We ran r2SCAN meta-GGA on Cd₅Al₃B₄ in P6̄m2, #187 and found that its density is 6.34 g/cm³, its energy above competing phases is 68 meV/atom, its cohesive energy is 3.37 eV/atom and its states at Fermi level is 0.22 per eV per atom.

When Ta₃Ge₂ in P4/mbm, #127 is calculated with r2SCAN meta-GGA, the density is 13.87 g/cm³, the cohesive energy is 6.65 eV/atom and the states at Fermi level is 0.53 per eV per atom.

When Y6NiIn2 in Immm is calculated with r2SCAN meta-GGA, the density is 5.43 g/cm³, the energy above competing phases is 38 meV/atom, the cohesive energy is 4.20 eV/atom and the states at Fermi level is 0.70 per eV per atom.

When NaMnFeF₇ in Imma, #74 is calculated with r2SCAN+U, the density is 3.07 g/cm³.